DFT results

PtSnSi (R-3m) / PBEsol / shear modulus G: 24 GPa / elastic modulus: 67 GPa